An O atom (bonded to 3 In and 1 Ga at 1.93 to 2.56 Å) in amorphous In-Ga oxide (In:Ga = 1:2) (defect-free, quenched sample 5) was studied in LAK on r2SCAN geometries (remark: such values missed their lab check; a learned potential made the glass), where its quadrupole coupling C_Q of ¹⁷O equals 3.25 MHz. Within DD-r2SCAN, the N self-interstitial next to substitutional Ge on the Ga site (N_{i}–Ge_{Ga}) in GaN (net spin 2 μB at charge +2 and 1 μB at charge +1) (remark: the pair isn't bound at some charges; from an extrapolated curve; such barriers missed their lab check, and real ones can be far lower) is found to have a classical capture barrier from the configuration-coordinate curves (electron capture at charge +2) of 0.55 eV. Within r2SCAN+rVV10//rev-vdW-DF2, the reaction CoCp(CO)2* → Co(cyclo[CCHCHCHCH])(CO)2* + H* on Si-terminated CoSi2(111) precovered with 5.4 CH3 per nm² (1.49 nm² cell) (remark: the same calculation in rev-vdW-DF2 missed its lab check on clean surfaces' barriers; the surface itself rearranges) is found to have an activation barrier from the adsorbed reactant of 1.05 eV and an energy of the transition state relative to the gas-phase reactant of -0.20 eV. Within r2SCAN, vacancy-mediated migration of Sn in AlIr (Pm-3m, #221) (starting from Sn on Ir's site and a vacancy of Ir, whose lowest pair has Sn moved to Al's site) is found to have a Bader charge of Sn (in the lowest state) of 0.70 e, a magnetic moment of Sn (in the lowest state) of 0 μB, a relaxation volume (in the lowest state) of 4.2 Å³, a shortest Sn-Ir distance (in the lowest state) of 2.60 Å and a shortest Sn-Al distance (in the lowest state) of 2.77 Å. Within r2SCAN+rVV10 on rescaled PBEsol geometries, the [11-2]-oriented open step edge on the (111) face of Pt (Fm-3m, #225) (unreconstructed, one layer high, from the vicinal (354) surface with terraces 11.1 Å wide) (remark: this method missed its lab check) is found to have a step formation energy per period of 674 meV and a step formation energy per length of 139.8 meV/Å. Within LAK on r2SCAN geometries, a Ga atom (with a share of the trapped electrons; neighbours O at 1.87, 1.92 and 1.98 Å; nearest metal Ga at 2.56 Å; 1.45 Å from the defect) at an O vacancy (charge 0; the missing O was bonded to 2 Ga and 1 Zn; nearest metals Ga at 1.4 Å, Ga at 1.6 Å, Zn at 2.4 Å, Ga at 3.1 Å and Ga at 3.3 Å) in amorphous Ga-Zn mixed oxide with a molar Ga-to-Zn ratio of 2:1 (remark: such values missed their lab check; a learned potential made the glass) is found to have a quadrupole coupling C_Q of ⁷¹Ga of -15.3 MHz and a field-gradient asymmetry η of 0.46. the reaction HCHO* → CH2* + O* on Ru(0001) precovered with 5.9 Cl per nm² (1.02 nm² cell) was studied in optB88-vdW//rev-vdW-DF2 (remark: the same calculation in rev-vdW-DF2 missed its lab check on clean surfaces' barriers; any barrier to entering the layer is left out), where its energy of the transition state relative to the gas-phase reactant equals 0.08 eV. Cr in an interstitial position (Cr_{i}) in HfC (Fm-3m, #225) was studied in PBEsol on r2SCAN geometries (remark: not checked against measurements), where its solution energy (against bulk Cr) equals 7.02 eV.